Within r²SCAN+rVV10, a free-standing (100) slab of tetragonal (P42/nmc) HfO2 with 8 cation layers (indexed on a 3.6 × 3.6 × 5.2 Å cell, with 1 HCl taken up on each face per 37 Å² cell) (remark: not checked against measurements) is found to have a d_1,2 (cation layers numbered from the surface, mean of both surfaces) of 1.448 Å, a d_2,3 (cation layers numbered from the surface, mean of both surfaces) of 2.026 Å, a d_3,4 (cation layers numbered from the surface, mean of both surfaces) of 1.640 Å and a d_4,5 (cation layers numbered from the surface, mean of both surfaces) of 1.918 Å.

a free-standing (110) film of 8 cation layers cut from polar orthorhombic (Pca21) Hf0.5Zr0.5O2 (polar axis c, Hf and Zr in alternate planes, with 3 HF taken up on each face per 37 Å² cell) was studied in r²SCAN+rVV10 (remark: not checked against measurements), where its d_1,2 (cation layers numbered from the surface, mean of both surfaces) equals 1.625 Å, its d_2,3 (cation layers numbered from the surface, mean of both surfaces) equals 2.024 Å, its d_3,4 (cation layers numbered from the surface, mean of both surfaces) equals 1.612 Å and its d_4,5 (cation layers numbered from the surface, mean of both surfaces) equals 2.034 Å.

Within r²SCAN+rVV10, a free-standing (001) slab of polar orthorhombic (Pca21) ZrO2 with 6 cation layers (polar axis c, with 1 HCl taken up on each face per 27 Å² cell, faces named by its polarization as cut) (remark: not checked against measurements; the film left that phase as it relaxed, and what it became depends on the search) is found to have a cation interlayer distance d_1,2, counted from the positive polar face of 2.658 Å, a cation interlayer distance d_2,3, counted from the positive polar face of 2.649 Å, a cation interlayer distance d_3,4, counted from the positive polar face of 2.614 Å, a cation interlayer distance d_4,5, counted from the positive polar face of 2.647 Å and a cation interlayer distance d_5,6, counted from the positive polar face of 2.660 Å.